| Compound | Case | Functional | Mean in-plane Young's modulus of the sheet [N/m] |
|---|---|---|---|
| Bi2SeTe2 | nanosheet | PET-MAD-S 1.6 (machine-learned potential) | 45.88 |